Computed values

[Au(C₃H₂O₄)(OH)]²⁻ anion in water, linear, singlet, ligand bound by 1 carboxyl O; ligand, in any protonation state: malonate by ωB97M-V/SMD//B3LYP-D4 with no outer waters => intrinsic atomic orbital partial charge on gold 0.46 e, IAO charge on the malonate ligand -1.76 e, IAO charge on the hydroxide ligand -0.70 e, most positive IAO partial charge among the hydrogen atoms 0.378 e